Simulation summary

| compound | symmetry | method | incompressibility [GPa] | experiment |
|---|---|---|---|---|
| rhombohedral Y₆Mg₂₂Zr | R3m | r²SCAN | 43 | - |
| tetragonal Mn₂FeAl₄Si₂ | I4/mmm | r²SCAN | 178 | - |
| orthorhombic La₂IrSi₃ | C222₁ | r2SCAN+rVV10 | 108 | - |
| orthorhombic Tb₃Cu₃AlSi₂ | Cmc2₁ | r²SCAN | 94 | - |
| tetragonal RbCeSnSe₄ | P4/nbm | r²SCAN | 23 | - |
| Ti2V4O13 | C2/m | r²SCAN | 177 | - |
| Ba2AgNb3O10 | I-4m2 | r²SCAN | 111 | - |
| Rh4ZnGa2Bi | I4/mmm | r²SCAN | 68 | - |
| monoclinic V₁₁S₂₀ | C2/m | r²SCAN | 23 | - |
| rhombohedral AgHgF₃ | R3c | r²SCAN | 60 | - |
| tetragonal Sr₄NiFeGe₂O₁₂ | P4/mmm | r²SCAN | 175 | - |
| orthorhombic Rb₂MgH₄ | Pnma | r²SCAN | 14 | - |
| Ba2CdSbP | Cmc21 | r2SCAN+rVV10 | 32 | - |
| Co12PdCu2 | C2/m | r²SCAN | 203 | - |
| cubic Ag₄(SO₄)Te | P2₁3 | r²SCAN | 44 | - |
| tetragonal YAgOTe | P4/nmm | r²SCAN | 77 | - |
| hexagonal Pa₃C₂As | P6₃/mmc | r²SCAN | 161 | - |
| YNbRu2 | Fm-3m | r²SCAN | 180 | - |
| rhombohedral Ni₃RhTe₈ | R3̄ | r²SCAN | 67 | - |
| hexagonal Sc₂Hf₁₄Ga₅C₁₀Br | P6̄m2 | r²SCAN | 155 | - |
| monoclinic Y₂HfSnW₂O₁₂ | P2 | r²SCAN | 150 | - |
| orthorhombic SrAl₂C₂ | Pnma | r²SCAN | 123 | - |
| Al3GeTe2 | P3m1 | r²SCAN | 24 | - |
| orthorhombic HfTa₃Ni₂ | Fmm2 | r²SCAN | 206 | - |
| MoO3 | I23 | r²SCAN | 41 | - |
| tetragonal Ni₃Be₂ | P4/mmm | r²SCAN | 202 | - |
| monoclinic Y₆NiGa₃Ge₂ | P2₁/m | r²SCAN | 77 | - |
| rhombohedral BaCu₃ | R3̄m | r²SCAN | 57 | - |
| tetragonal cupric oxide | P4₂/m | r2SCAN+U | 179 | - |
| monoclinic Na₂MgSnS₄ | P2/m | r2SCAN+rVV10 | 54 | - |
| Sc4Co7Sb4 | P-43m | r²SCAN | 134 | - |
| cubic cadmium telluride | Pm3̄n | r2SCAN+rVV10 | 33 | CdTe (cubic ZnS type, F-43m): bulk modulus 42 GPa (mean cation polyhedral modulus, equals crystal's by symmetry) |